First-principles data

r2SCAN predicts that K4Na2(O2)3 in Pbca has a hole self-trapping energy of 1.06 eV and a single-particle level of the hole polaron measured from the VBM of 2.25 eV. r2SCAN+rVV10, against HSE06's band edges gives hydrogen at an interstitial site (H_i) in monoclinic B2SeS in P2/m an energy separation between the deepest defect level and the nearest band edge of 1.27 eV, a donor transition level below the conduction band minimum of 1.27 eV, an acceptor transition level relative to the valence band maximum of 1.36 eV and a formation energy of H_i⁺ at the VBM of 1.45 eV. HSE06 gives orthorhombic Cs3Li2GeAsP2 in C222 a calculated minimum direct energy gap of 1.21 eV and a calculated energy gap including spin-orbit interaction of 1.13 eV. r2SCAN gives monoclinic Tl3Ga5O12 in P21 a calculated band gap Eg of 1.04 eV. r2SCAN+U gives monoclinic PbCo7F16 in C2 a formation enthalpy of -2.32 eV per atom. r2SCAN predicts that tetragonal Mn2Fe3Si5 in P4/mnc has a calculated band gap Eg of 0.00 eV. r2SCAN gives Pd3B2 in Ia-3 a formation enthalpy of -0.08 eV per atom. r2SCAN+D4 gives hexagonal scandium dichloride in P63/mmc (remark: the magnetic order is undecided) a maximum local magnetic moment of 0.51 μ_B, a magnetic polarization J of 0.00 T and an energy advantage of parallel spin alignment over the best alternative arrangement of -1 meV per magnetic atom. r2SCAN+rVV10 gives hexagonal KSrSc2Zn8 in P6/mmm a volume per atom of 21.3 Å^3/atom. PBEsol gives hexagonal Hf2Zr4Pb2SnC4 in P-6m2 a mean surface energy of the equilibrium morphology of 0.83 J/m^2, an area fraction of the dominant facet family in the Wulff shape of 68 %, a particle flatness (Wulff model) of 3.87, an elongation of the Wulff polyhedron of 1, a Wulff shape sphericity Ψ of 0.66 and a formation energy E_f of 5 nm NPs of -0.632 eV per atom. In the lab, Cr3Te4 (monoclinic, C2/m) shows a saturation moment per atom of 0.986 μB. r2SCAN+rVV10 gives trigonal Cr3Te4 in P-3m1 (remark: the magnetic order is undecided) a magnetization M of 1.43 μB/atom. r2SCAN gives orthorhombic Zr2Re7N14 in C2221 a bulk modulus B of 229 GPa. r2SCAN gives cubic Cu2P in Fm-3m a shear modulus of elasticity of 50 GPa and a Young's modulus E of 134 GPa. r2SCAN gives the (001) surface of Co5AlTe2 in I4/mmm a work function of 4.67 eV. r2SCAN gives the (110) surface of tetragonal Mn2SnO6 in P42/mnm an IP of 7.43 eV. r2SCAN+rVV10 predicts that the (107) surface of tetragonal AcCuSb2 in I4/mmm has a work function of 3.90 eV. r2SCAN gives monoclinic scandium carbodiimide in Pm a volume per atom of 15.1 Å^3/atom. r2SCAN gives hexagonal Ti7Al3B20 in P6/mmm a shear modulus of elasticity of 193 GPa and a Young's modulus E of 456 GPa. r2SCAN gives HfTi2Si6 in Cmcm a calculated band gap Eg of 0.00 eV. r2SCAN predicts that pyrochlore Lu2Pt2O7 has a mass per unit volume of 11.05 g/cm3, an E_hull (compound itself excluded from the hull) of -129 meV/atom and a cohesive energy of 5.85 eV per atom. HSE06 gives Ca4Bi2Al8Te13 in I-4 a calculated minimum direct energy gap of 2.13 eV and a calculated energy gap including spin-orbit interaction of 1.92 eV. As measured, PdTe (P63/mmc) has a density of 9.18 g/cm³ (kotulskite, nickeline type) and a cohesive energy of 626 kJ/mol (heats of formation). r2SCAN+rVV10 gives kotulskite (palladium monotelluride) a mass per unit volume of 9.04 g/cm3, an E_hull (compound itself excluded from the hull) of 15 meV/atom, a cohesive energy of 3.81 eV per atom and a total density of states (TDOS) at EF of 0.52 per eV per atom. HSE06 gives triclinic Pd2Sc23Ga7O48 in P1 a formation enthalpy of -3.11 eV per atom. r2SCAN predicts that orthorhombic YMnWO6 in Pna21 has a shear modulus of elasticity of 88 GPa and a Young's modulus E of 225 GPa.